Calculated properties

Crystal	Space group	System	Functional	Remark	Result
freestanding AlN thin film with (0001) orientation and 6 cation layers derived from the wurtzite structure (P63mc)	-	2×2 cell, with 3 × (NH2⁻ added on the positive face and H⁺ added on the negative face) per 33 Å² cell	HSE06 on r2SCAN+rVV10 geometries	this method missed its lab check; sensitive to the arrangement of H; the k-mesh can miss a band edge	depth of the bulk valence band maximum below the vacuum level of the positive polar face 6.33 eV; ionization energy from the bulk VBM at the negative polar surface 4.73 eV
freestanding GaN thin film with (10-10) orientation and 6 cation layers derived from the wurtzite structure (P63mc)	-	in-plane lattice relaxed, with areas as cut, bare	r2SCAN+rVV10	not checked against measurements	average bond length of 3-fold coordinated surface N 1.87 Å; mean Bader charge qB of μ_3-N at the surface -1.54 e; average bond length of 4-fold coordinated surface N 1.95 Å; mean Bader charge qB of μ_4-N at the surface -1.58 e
bixbyite In2O3	Ia-3	Fe on In's site, on the In site with 6 O neighbours at a mean 2.19 Å, net spin 4 μB at charge +1 and 5 μB at charge 0	HISS	such barriers missed their lab check, and real ones can be far lower	classical activation energy for electron capture at charge +1, from the CC diagram 0.35 eV; Marcus activation energy for electron capture by the defect in charge state +1 0.73 eV
Si(100)-(2×1):Br with one Br per dimer Si atom	-	one impact of a neutral 15 eV Ar atom, incident along the normal, on a line that passes 0.93 Å from Br 2.1 Å above the top and 0.70 Å from Si at the top, slab at 0 K, depths below the host's highest atom, negative above it	r2SCAN molecular dynamics	one trajectory, not a mean	projectile depth position (t = 51 fs) -3.22 Å; projectile depth position (t = 63.3 fs) -3.22 Å; projectile depth position (t = 76 fs) -3.27 Å; projectile depth position (t = 90.4 fs) -3.44 Å; projectile depth position (t = 123.4 fs) -4.55 Å; projectile depth position (t = 138.4 fs) -5.15 Å
one fluorine atom on free-standing single-layer hexagonal BN containing a single boron vacancy	-	-	r2SCAN+rVV10	r2SCAN+rVV10 missed the one such barrier measured	ETS for permeation (relative to the free atom) -1.96 eV; energy relative to ½ F2 (at the transition state for passing through) -1.12 eV; energy relative to an adatom on the pristine sheet (at the transition state for passing through) -0.33 eV
CdI2-type HfS2	-	sodium interstitial, in the growth that favours it most, with chemical potentials relative to the elements of -1.61 eV for Na	r2SCAN+rVV10 with HSE06 band edges + a hydrogenic model with r2SCAN's band mass	a lower state may be missing; not checked against measurements	E_f(q = 0, EF = E_VBM) 0.50 eV
amorphous SiO2 surface with 4.1 OH groups per nm²	-	band of the Si-O stretch of OH bonded to Si (mixed with the motion of the slab's own bonds; bend of OH bonded to Si; one mode per cell) at the reacting site after the step O-H* + Si2Cl6 → O-Si(SiCl3)Cl2* + HCl (SiCl3 = trichlorosilyl), 1.5 nm² cell	rev-vdW-DF2	not checked against measurements; one small patch, and a learned potential made the glass; the product may have lower forms; less sure, as it couples to atoms that were held	IIR per cell (E ⊥ surface) 0.6 km/mol
the reaction Rh(C2H4)2(Cp)* → Rh(cyclo[CCHCHCHCH])(C2H4)2* + H* on Rh(111) precovered with 10.2 O per nm²	-	1.57 nm² cell	harmonic transition-state theory on RPBE//rev-vdW-DF2	any barrier to entering the layer is left out; may be too fast, as any rise to the separated fragments isn't counted	log10 of the reactive uptake coefficient at 300 °C, excluding site blocking by the layer -16.4
fluorosilicate glass (SiOF) with 7% F (modelled as Si36F8O68)	-	reaction Si-F + H2O → Si-OH + HF of one molecule with one Si-F bond, at one 1.59 Å bond picked for a low transition state, with the attacked Si bonded to 1 F and 3 O, and the leaving F to 1 Si	r2SCAN+rVV10	this method missed its lab check on reaction energies; the glass is a bond-switching model	ΔE_rxn (vs. free molecule + empty glass, by-product removed to the gas phase, negative = favourable) 0.29 eV
C–Cu pair (neutral atoms, isolated)	-	lowest electronic state found, head-on collision, by centre-of-mass energy	scalar-relativistic LDA	not checked against measurements	r_min(E = 1 eV) 1.278 Å; r_min(E = 3 eV) 1.219 Å; r_min(E = 10 eV) 1.090 Å; r_min(E = 30 eV) 0.914 Å; r_min(E = 100 eV) 0.700 Å; r_min(E = 300 eV) 0.527 Å
the gas-phase dissociative ionization e⁻ + MoCp2Cl → MoCp2⁺ + Cl + 2 e⁻	-	-	B2GP-PLYP-D3(BJ)//ωB97X-D3(BJ)	not checked against measurements	thermochemical threshold Eth(0 K) 9.54 eV
h-BN	P63/mmc	C on B's site next to interstitial H, at the measured lattice, charge 0, C3v symmetry	r²SCAN	-	H-C bond distance at the defect site 1.088 Å; net spin magnetic moment 0 μB
reduced-density amorphous InGaZnO4 (ρ = 4.75 g cm⁻³)	-	O atom (bonded to 2 In and 1 Ga; 3.83 Å from the defect) at interstitial H (charge -1; as a hydroxyl; nearest metals Zn at 2.4 Å, In at 2.7 Å, Ga at 3.0 Å, Zn at 3.4 Å and Zn at 4.0 Å)	r²SCAN	not checked against measurements; a learned potential made the glass; metals trap two of the electrons, and in HSE06 such forms are almost never as stable as charge +1; includes a lasting rearrangement of the glass; without the cell's charged background, about 0.2 eV higher per unit of positive charge; with the core hole its sign may differ	initial-state contribution to the O 1s binding energy shift from the average over O atoms in the defect-free film 0.45 eV; initial-state ΔBE(O 1s) vs. the same atom without the defect 0.01 eV
the second transition state in the aqueous oxidation of the Si-Si bond of Si(OH)F2-SiH3 (a cluster model of silicon) by peracetic acid	-	3 further explicit waters, etchant at 1 mol/L, multistep oxidation; at this point: Si-O forms, Si-Si breaks and O-O breaks	ωB97M-V/SMD//B3LYP-D4	-	Wiberg bond index of the Si–Si bond to the leaving group 0.68; IAO partial charge of the central Si 1.70 e; IAO partial charge of the leaving silicon atom 0.33 e
V_O with added N near the a-HfO2/a-In2O3 interface	-	5.4 Å into the amorphous HfO2 from interface 1	HSE	one site in one model; one charge is only metastable; includes a wider rearrangement of the stack; this method missed its lab check	trap energy ET − EV for the +1/0 transition, with respect to the a-In2O3 valence band 2.55 eV
the gas-phase dissociative electron attachment e⁻ + SbCl2Br → SbClBr + Cl⁻	-	-	CCSD(T)//ωB97X-D3(BJ)	not checked against measurements	thermochemical threshold Eth(0 K) -0.21 eV
the bcc Mo(110) / Ir2Si-terminated MnP-type IrSi(101) junction	-	listed from the bottom up, matched at 15:4 surface cells, strained by up to 2.7%, close-packed rows parallel	r²SCAN	this method missed its lab check; an idealized interface; a lower structure may exist	work of adhesion between the lower Mo and the upper IrSi 4.08 J m-2
Ne–Cd pair (neutral atoms, isolated)	-	lowest electronic state found, relative to the separate atoms	scalar-relativistic LDA	not checked against measurements	two-body interaction energy at 0.5 Å separation 948.8 eV; two-body interaction energy at 0.6 Å separation 532.9 eV; two-body interaction energy at 0.7 Å separation 317.1 eV; two-body interaction energy at 0.8 Å separation 197.7 eV; two-body interaction energy at 0.9 Å separation 127.6 eV; two-body interaction energy at 1 Å separation 83.78 eV
gaseous Ru(allyl)Br(CO)2	-	name: (allyl)bromodicarbonylruthenium	ωB97M-V//ωB97X-D3(BJ)	-	Br 4p character of the vertically ionized orbital 57 %; Ru 4d character of the vertically ionized orbital 31 %; C 2p character of the vertically ionized orbital 8 %; root-mean-square orbital radius r_rms of the electron removed by vertical ionization 1.9 Å
wurtzite AlN doped with 16.7% Gd on the cation sites	-	(0001) film at -2% biaxial strain, one quasi-random Al40Gd8N48 cell, lowest unconstrained path found for polarization reversal in 48 formula units	HSE06 on r2SCAN+rVV10 geometries	4f levels left out	calculated energy gap (at the transition state) 3.87 eV
anatase TiO2	-	substitutional magnesium impurity at the titanium site, charge -1, spin 1/2, about C2v symmetry, nucleus: O with 2 Ti at 2.07 Å and 1 Mg at 2.18 Å, with the most spin	r2SCAN on HSE06 geometries	this charge is never the stable one	oxygen-17 quadrupole coupling constant (QCC) -13.8 MHz; net spin within the atom's Voronoi cell 0.838 electrons
interstitial F at the coincidence interface of Pnma NiSi(010) with two sheets of graphene	-	most stable site, one solute atom per 1.13 nm², matched at 4:21 surface cells, rotated by 12.6°, graphene strained by 2.4% and 1%	r2SCAN+rVV10	an idealized interface, with no sites tried inside the graphene	minimum F-Si distance from the solute 1.60 Å; Q_Bader(F solute) -0.92 e; Voronoi atomic volume of segregated F 18.2 Å^3
amorphous WO3 with 4.1 OH per nm² (a model of tungsten's native oxide) versus amorphous HfO2 with 6.7 OH per nm²	-	initial uptake of MoO2Cl2 after the inhibitor (dimethylamino)trimethylsilane (100 Pa; a full layer wherever it stays), precursor at 10 Pa	transition-state theory on HSE06-D3(BJ)//r2SCAN+rVV10 (no better than guessing on published processes)	r2SCAN+rVV10 missed its lab check on sticking probabilities; first steps on ideal surfaces, not a film's selectivity; one patch of a glass that a learned potential made; this approach missed its lab check on selectivity; uptake on oxidised W is rough	log10 of the uptake rate ratio, surface-oxidized W versus HfO2, 250 °C -14.9
hydroxylated α-Al2O3(0001) (15.3 bridging OH/nm²)	-	C atom (in C12H27HfO3; bonded to O and 3 C; one of 3 alike) of the adsorbed product of the step O-H* + Hf(OtBu)4 → O-Hf(OtBu)3* + tBuOH, coverage 0.73 per nm²	PBEsol ΔSCF on r2SCAN+rVV10 geometries	not checked against measurements; the product may have lower forms	core-level C 1s binding-energy shift (relative to C bonded to O and 3 C in gaseous Hf(OtBu)4) -1.26 eV